At the r2SCAN level, FePdPtCu (space group I-4m2) shows a theoretical band gap with spin-orbit coupling of 0.00 eV.
According to r2SCAN+rVV10, Rb3Pu2TiSe6 (space group C2/m) has a net moment of 0.92 μB/atom.
According to r2SCAN, Ti5NbPt6 (space group Cmmm) has a states at the Fermi level per eV per atom of its element (Ti 3d) of 0.96, a states at the Fermi level per eV per atom of its element (Nb 4d) of 1.06 and a states at the Fermi level per eV per atom of its element (Pt 5d) of 0.23.
According to r2SCAN+rVV10, Cs3PbCd2Cl9 (space group P-3m1) has a nearest neighbours (Cd–Cl) of 2.60 Å, a nearest neighbours (Pb–Cl) of 2.81 Å and a nearest neighbours (Cs–Cl) of 3.75 Å.